La6N4SeS (C2/m) by DFT (LDA) => average volume per atom 20.3 A^3/atom
CuLiTi4 (Cmmm) by DFT-PBEsol (remark: doubtful: it relaxed to a cell whose proportions differ from the given one's by over 8%) => average volume per atom 15.3 A^3/atom